First-principles data

| Crystal | Space group | Case | Theory | Result |
|---|---|---|---|---|
| HfWN₂ | P6̄m2 | (112̄0) slab, d_slab = 4.4 Å | PBE | γ_surf 2.47 J/m² |
| CdHg₂Te₃ | Imm2 | (010) slab, d_slab = 13.8 Å | PBEsol | ionisation energy 5.03 eV |